Computed values

r2SCAN meta-GGA predicts that hexagonal GaN₂Ti₄ (space group #194) has a density of 5.41 g/cm³, an energy above competing phases of 36 meV/atom, a cohesive energy of 5.82 eV/atom and a states at Fermi level of 0.74 per eV per atom.